Simulation summary

## InGaZnO4 in a low-density amorphous state at 5.53 g/cm³, O atom (bonded to 1 Ga and 2 Zn; 3.51 Å from the defect) at an O vacancy (charge +2; the missing O was bonded to 2 In and 1 Zn; nearest metals Zn at 2.8 Å, In at 2.9 Å, Zn at 3.2 Å, In at 3.3 Å and Ga at 3.6 Å)
LAK on r2SCAN geometries results
remark: such values missed their lab check; a learned potential made the glass
quadrupole coupling C_Q of ¹⁷O: 5.15 MHz

## amorphous In-Ga-Zn oxide (In:Ga:Zn = 1:1:2), O atom (bonded to 4 Zn at 1.91 to 2.01 Å), defect-free, quenched sample 1
r2SCAN with semicore states results
remark: such values missed their lab check; a learned potential made the glass; the sign means little, as η is near 1
quadrupole coupling C_Q of ¹⁷O: -0.60 MHz

## amorphous multicomponent oxide with In, Ga and Zn cations in a mole ratio of 4:2:3, O atom (bonded to 2 In, 1 Ga and 1 Zn; to 1 In, 1 Ga and 1 Zn without the defect; 2.44 Å from the defect) at interstitial H (charge -1; as H on metal; nearest metals In at 1.9 Å, Ga at 2.0 Å, Ga at 2.1 Å, Ga at 2.8 Å and Zn at 3.4 Å)
LAK on r2SCAN geometries results
remark: such values missed their lab check; a learned potential made the glass; usually not the lowest form at this charge
quadrupole coupling C_Q of ¹⁷O: 2.18 MHz

## amorphous In-Ga-O with In:Ga = 2:1, O atom (bonded to 2 In and 1 Ga; 3.40 Å from the defect) at an O vacancy holding two H (charge +2; as one H on metal and a hydroxyl; the missing O was bonded to 3 In and 1 Ga; nearest metals In at 2.1 Å, Ga at 2.1 Å, In at 2.4 Å, In at 2.6 Å and In at 3.3 Å)
LAK on r2SCAN geometries results
remark: such values missed their lab check; a learned potential made the glass
quadrupole coupling C_Q of ¹⁷O: 3.78 MHz

## amorphous In-Ga-O with In:Ga = 3:1, O atom (bonded to 3 In and 1 Ga at 1.92 to 2.42 Å) (the higher in coupling of 2 such), defect-free, quenched sample 3
HSE06 on r2SCAN geometries results
remark: such values missed their lab check; a learned potential made the glass
quadrupole coupling C_Q of ¹⁷O: 5.05 MHz

## amorphous In-Ga-Zn oxide (In:Ga:Zn = 2:1:1), O atom (bonded to 3 In and 1 Zn; 2.69 Å from the defect) at interstitial H (charge -1; as H on metal; nearest metals Zn at 1.7 Å, Zn at 1.7 Å, In at 2.5 Å, Ga at 3.0 Å and Zn at 3.2 Å)
r²SCAN results
remark: such values missed their lab check; a learned potential made the glass; usually not the lowest form at this charge
quadrupole coupling C_Q of ¹⁷O: 1.12 MHz
field-gradient asymmetry η: 0.39

## amorphous In-Ga-O with In:Ga = 1:2, O atom (bonded to 3 Ga; 2.82 Å from the defect) at interstitial H (charge +1; as a hydroxyl; nearest metals Ga at 2.5 Å, Ga at 2.5 Å, Ga at 2.7 Å, Ga at 3.3 Å and Ga at 3.5 Å)
HSE06 on r2SCAN geometries results
remark: such values missed their lab check; a learned potential made the glass
quadrupole coupling C_Q of ¹⁷O: 4.22 MHz

## amorphous Ga-Zn-O with Ga:Zn = 1:1, O atom (bonded to 2 Ga and 1 Zn; 3.59 Å from the defect) at interstitial H (charge +1; as a hydroxyl; nearest metals Ga at 2.3 Å, Zn at 2.3 Å, Ga at 2.4 Å, Ga at 2.6 Å and Zn at 2.8 Å)
LAK on r2SCAN geometries results
remark: such values missed their lab check; a learned potential made the glass
quadrupole coupling C_Q of ¹⁷O: 5.46 MHz

## amorphous multicomponent oxide with In, Ga and Zn cations in a mole ratio of 1:3:6, O atom (bonded to 1 In and 3 Zn; 3.41 Å from the defect) at an O vacancy (charge 0; the missing O was bonded to 2 In, 1 Ga and 1 Zn; nearest metals Zn at 1.8 Å, In at 1.8 Å, Ga at 2.3 Å, In at 2.6 Å and Zn at 3.3 Å)
LAK on r2SCAN geometries results
remark: such values missed their lab check; a learned potential made the glass; it may ionize in a larger cell
quadrupole coupling C_Q of ¹⁷O: -2.30 MHz

## amorphous multicomponent oxide with In, Ga and Zn cations in a mole ratio of 1:4:1, O atom (bonded to 1 In and 2 Ga at 1.82 to 2.06 Å), defect-free, quenched sample 2
r²SCAN results
remark: such values missed their lab check; a learned potential made the glass; the sign means little, as η is near 1
quadrupole coupling C_Q of ¹⁷O: 4.66 MHz
field-gradient asymmetry η: 0.94

## amorphous multicomponent oxide with In, Ga and Zn cations in a mole ratio of 5:1:6, O atom (bonded to 2 In and 1 Zn; to 3 In and 1 Zn without the defect; 3.11 Å from the defect) at interstitial H (charge +1; as a hydroxyl; nearest metals Zn at 2.5 Å, Zn at 2.6 Å, In at 2.7 Å, In at 3.0 Å and Zn at 3.3 Å)
LAK on r2SCAN geometries results
remark: such values missed their lab check; a learned potential made the glass
quadrupole coupling C_Q of ¹⁷O: 4.07 MHz

## amorphous In-Zn-O with In:Zn = 2:1, O atom (bonded to 3 In and 1 Zn; 3.00 Å from the defect) at interstitial H (charge +1; as a hydroxyl; nearest metals Zn at 2.3 Å, In at 2.6 Å, In at 2.6 Å, Zn at 2.6 Å and In at 2.9 Å)
r²SCAN results
remark: such values missed their lab check; a learned potential made the glass
quadrupole coupling C_Q of ¹⁷O: -2.73 MHz
field-gradient asymmetry η: 0.66